Calculated properties

formula & symmetry & functional & volume [Å^3/atom] \\
\hline
ZnCrN2 & P6_3mc, #186 & r2SCAN meta-GGA & 9.3 \\